compound & space group & method & result \\
\hline
NiB2S4O16 & C2/c & HSE06 & computed E$_g$ (direct) 5.71 eV \\
hexagonal Sc$_{10}$Ga$_3$Bi$_3$ & P$\bar{6}$2m & r²SCAN & modulus of the bismuth nuclear quadrupole coupling e²Qq/h 279 MHz; highest zero-field quadrupole resonance frequency of the Bi nuclei 46.5 MHz \\
K2IrCl5·H2O & Pnma & r²SCAN & m$_e$* along b 0.53 mₑ; a-axis electron effective mass 1.3 mₑ; effective electron mass in the c direction 1.4 mₑ \\
hexagonal Y$_4$BiAs$_3$ & P6$_3$/mmc & r²SCAN+rVV10 & imaginary part of the interband dielectric function at 0.5 eV 12; imaginary part of the interband dielectric function at 0.75 eV 10; imaginary part of the interband dielectric function at 1 eV 9.5; imaginary part of the interband dielectric function at 1.25 eV 9.3; imaginary part of the interband dielectric function at 1.5 eV 9.8; imaginary part of the interband dielectric function at 2 eV 10 \\
trigonal La$_2$ScS$_3$ & P$\bar{3}$m1 & r²SCAN & occupied S 3p band centre relative to E$_F$ -4.87 eV \\
tetragonal Ba$_2$MgGa$_4$Sn$_3$ & P$\bar{4}$m2 & r²SCAN & Drude plasma energy ħΩ_p 4.21 eV; RMS Fermi velocity 7.66 ×10⁵ m/s; resistivity–mean free path product (ρλ) 23.1 ×10⁻¹⁶ Ω m²; smallest intraband plasma frequency 1.18 eV; maximum plasma frequency 5.09 eV; best-axis ρλ 16.0 ×10⁻¹⁶ Ω m² \\
tetragonal Ni$_3$Pt & P4/mmm & r²SCAN & volume 11.9 Å³ per atom \\
hexagonal Nb$_4$AuZnC$_2$ & P$\bar{6}$m2 & r²SCAN & λ at the reflectance dip 570 nm; reflectivity at the dip wavelength 49 % \\
orthorhombic PuRuGaH$_2$ & Cmcm & r²SCAN & closest Ru–H contact distance 1.74 Å; closest Pu–H contact distance 2.32 Å; closest Ru–Ga contact distance 2.59 Å \\
rhombohedral ZnTi$_2$(PO$_4$)$_3$ & R$\bar{3}$c & r²SCAN+U & average Zn Bader charge 1.48 e; average Ti Bader charge 2.34 e; average P Bader charge 3.90 e; average O Bader charge -1.49 e \\
rhombohedral Y$_4$Rh$_9$Ga$_5$ & R$\bar{3}$m & r²SCAN & reflectivity at 450 nm 53 %; reflectivity at 550 nm 65 %; reflectivity at 633 nm 64 %; reflectivity at 650 nm 63 % \\
rhombohedral Sr$_3$Ni$_2$Ir$_7$ & R$\bar{3}$m & r²SCAN & zz component of the Ni electric-field-gradient tensor in its principal axis system -1.82 ×10²¹ V/m²; EFG asymmetry parameter η at the Ni site 0.00; modulus of the nickel nuclear quadrupole coupling e²Qq/h 7.12 MHz; highest zero-field quadrupole resonance frequency of the Ni nuclei 3.56 MHz \\
tetragonal LaSc$_2$Rh & P4/mmm & r²SCAN & modulus of the scandium nuclear quadrupole coupling e²Qq/h 1.51 MHz; highest zero-field quadrupole resonance frequency of the Sc nuclei 0.323 MHz; zz component of the Rh electric-field-gradient tensor in its principal axis system 0.34 ×10²¹ V/m²; EFG asymmetry parameter η at the Rh site 0.00 \\
MnFeCuGe2 & Pmma & r²SCAN & number of electrons in occupied 3d states per Mn atom 5.8; occupied Mn 3d band centre relative to E$_F$ -2.60 eV; number of electrons in occupied 3d states per Fe atom 6.9; occupied Fe 3d band centre relative to E$_F$ -2.74 eV; number of electrons in occupied 3d states per Cu atom 9.7; occupied Cu 3d band centre relative to E$_F$ -3.37 eV \\
tetragonal YGa$_6$Al & P4/mmm & r²SCAN & real part of the relative permittivity at 633 nm -40; imaginary part of the dielectric function at 633 nm 36 \\
rhombohedral Rb$_2$GeTe$_3$O$_{12}$ & R$\bar{3}$m & r²SCAN + SOC & r2SCAN E$_g$ w/ SOC 1.55 eV \\
orthorhombic Cu$_2$FeGeS$_4$ & Pmn2$_1$ & r²SCAN & average Cu Bader charge 0.56 e; average Fe Bader charge 1.06 e; average Ge Bader charge 1.33 e; average S Bader charge -0.88 e \\
monoclinic C$_{11}$H$_9$BrO$_4$ & P2$_1$ & r²SCAN + SOC & r2SCAN E$_g$ w/ SOC 2.25 eV \\
tetragonal Ba$_3$Ti$_2$O$_6$ & I4/mmm & r²SCAN+U & zz component of the Ti electric-field-gradient tensor in its principal axis system 5.88 ×10²¹ V/m²; EFG asymmetry parameter η at the Ti site 0.00; modulus of the titanium nuclear quadrupole coupling e²Qq/h 35.1 MHz; highest zero-field quadrupole resonance frequency of the Ti nuclei 7.52 MHz \\
La8Co2S & C2/m & r²SCAN & modulus of the sulfur nuclear quadrupole coupling e²Qq/h 2.05 MHz; highest zero-field quadrupole resonance frequency of the S nuclei 1.05 MHz \\
orthorhombic Cu$_3$Co$_9$O$_{16}$ & C222 & HSE06 & computed E$_g$ (direct) 2.47 eV \\
La2Ni & C2/m & r²SCAN & zz component of the Ni electric-field-gradient tensor in its principal axis system 2.92 ×10²¹ V/m²; EFG asymmetry parameter η at the Ni site 0.72; modulus of the nickel nuclear quadrupole coupling e²Qq/h 11.5 MHz; highest zero-field quadrupole resonance frequency of the Ni nuclei 6.20 MHz \\
tetragonal Pd$_{12}$Sn$_3$Sb & P4/mmm & r²SCAN & Fermi-level density of states g(E$_F$) in the presence of SOC 0.22 per eV per atom \\
orthorhombic CeAuAl & Pnma & r²SCAN & magnetisation μ$_{0M}$ 0.21 T; P(E$_F$) 11 % \\